Simulation summary

1. rhombohedral Hf-Zn compound Hf6Zn7 (space group R-3m): r²SCAN C33 186.5 GPa, C44 59.45 GPa, Poisson's ratio from the Hill-averaged bulk and shear moduli 0.279, polycrystalline longitudinal sound velocity 4.199 km/s, S-wave velocity of the polycrystalline material 2.326 km/s, elastic-constant Debye temperature TD 298.8 K
2. hexagonal Mg-Y-Au compound MgYAu2 (space group P6_3/mmc): HSE06 C33 154.1 GPa, C44 31.22 GPa, Poisson's ratio from the Hill-averaged bulk and shear moduli 0.337, polycrystalline longitudinal sound velocity 3.660 km/s, S-wave velocity of the polycrystalline material 1.815 km/s, elastic-constant Debye temperature TD 219.2 K
3. tetragonal Zr2RuGe2 (zirconium ruthenium germanide) (space group P4/mbm): PBEsol C33 241.9 GPa, C44 109.4 GPa, Poisson's ratio from the Hill-averaged bulk and shear moduli 0.291, polycrystalline longitudinal sound velocity 5.790 km/s, S-wave velocity of the polycrystalline material 3.144 km/s, elastic-constant Debye temperature TD 405.4 K
4. BaRh3Cu2 (space group P6/mmm): PBEsol C33 226.5 GPa, C44 66.13 GPa, Poisson's ratio from the Hill-averaged bulk and shear moduli 0.324, polycrystalline longitudinal sound velocity 4.739 km/s, S-wave velocity of the polycrystalline material 2.419 km/s, elastic-constant Debye temperature TD 314.8 K
5. trigonal Hf-Mo compound Hf5Mo4 (space group P-3m1): r²SCAN C33 242.6 GPa, C44 48.20 GPa, Poisson's ratio from the Hill-averaged bulk and shear moduli 0.340, polycrystalline longitudinal sound velocity 4.186 km/s, S-wave velocity of the polycrystalline material 2.059 km/s, elastic-constant Debye temperature TD 258.8 K
6. tetragonal YScSb (yttrium scandium antimonide) (space group P4/nmm): WC C33 162.0 GPa, C44 39.34 GPa, Poisson's ratio from the Hill-averaged bulk and shear moduli 0.258, polycrystalline longitudinal sound velocity 4.913 km/s, S-wave velocity of the polycrystalline material 2.806 km/s, elastic-constant Debye temperature TD 318.0 K
7. trigonal Hf4Si2CO (space group P-3m1): r²SCAN C33 258.4 GPa, C44 118.3 GPa, Poisson's ratio from the Hill-averaged bulk and shear moduli 0.294, polycrystalline longitudinal sound velocity 5.045 km/s, S-wave velocity of the polycrystalline material 2.723 km/s, elastic-constant Debye temperature TD 366.9 K
8. tetragonal LaFe2C2 (lanthanum iron carbide) (space group I4/mmm): PBEsol C33 243.2 GPa, C44 67.07 GPa, Poisson's ratio from the Hill-averaged bulk and shear moduli 0.273, polycrystalline longitudinal sound velocity 6.192 km/s, S-wave velocity of the polycrystalline material 3.459 km/s, elastic-constant Debye temperature TD 500.6 K
9. hexagonal Sc-Zr-Ni-Al compound ScZrNi4Al2 (space group P-6m2): HSEsol C33 211.4 GPa, C44 43.01 GPa, Poisson's ratio from the Hill-averaged bulk and shear moduli 0.353, polycrystalline longitudinal sound velocity 5.867 km/s, S-wave velocity of the polycrystalline material 2.799 km/s, elastic-constant Debye temperature TD 388.5 K
10. hexagonal MgTa2B6 (magnesium tantalum boride) (space group P6/mmm): PBEsol C33 483.4 GPa, C44 242.1 GPa, Poisson's ratio from the Hill-averaged bulk and shear moduli 0.151, polycrystalline longitudinal sound velocity 7.995 km/s, S-wave velocity of the polycrystalline material 5.125 km/s, elastic-constant Debye temperature TD 805.6 K
11. tetragonal La2CoLiC (lanthanum cobalt lithium carbide) (space group P4/mmm): r²SCAN C33 249.3 GPa, C44 24.05 GPa, Poisson's ratio from the Hill-averaged bulk and shear moduli 0.282, polycrystalline longitudinal sound velocity 4.790 km/s, S-wave velocity of the polycrystalline material 2.639 km/s, elastic-constant Debye temperature TD 316.9 K
12. MgLaNi2P2 (space group P-3m1): r²SCAN C33 109.8 GPa, C44 66.87 GPa, Poisson's ratio from the Hill-averaged bulk and shear moduli 0.287, polycrystalline longitudinal sound velocity 5.648 km/s, S-wave velocity of the polycrystalline material 3.084 km/s, elastic-constant Debye temperature TD 406.3 K
13. tetragonal Ca4AsSe2Cl (space group I4/mmm): r²SCAN C33 80.01 GPa, C44 26.04 GPa, Poisson's ratio from the Hill-averaged bulk and shear moduli 0.218, polycrystalline longitudinal sound velocity 5.099 km/s, S-wave velocity of the polycrystalline material 3.060 km/s, elastic-constant Debye temperature TD 339.6 K
14. rhombohedral NaScSn2O6 (sodium scandium tin oxide) (space group R3): PBEsol C33 213.3 GPa, C44 73.44 GPa, Poisson's ratio from the Hill-averaged bulk and shear moduli 0.291, polycrystalline longitudinal sound velocity 6.634 km/s, S-wave velocity of the polycrystalline material 3.600 km/s, elastic-constant Debye temperature TD 520.6 K
15. Ca4N2HBr (space group R-3m): r²SCAN C33 89.33 GPa, C44 32.60 GPa, Poisson's ratio from the Hill-averaged bulk and shear moduli 0.215, polycrystalline longitudinal sound velocity 6.030 km/s, S-wave velocity of the polycrystalline material 3.634 km/s, elastic-constant Debye temperature TD 454.4 K
16. Ti5Zn2Al (space group I4/mmm): PBEsol C33 161.4 GPa, C44 97.60 GPa, Poisson's ratio from the Hill-averaged bulk and shear moduli 0.291, polycrystalline longitudinal sound velocity 6.095 km/s, S-wave velocity of the polycrystalline material 3.307 km/s, elastic-constant Debye temperature TD 440.8 K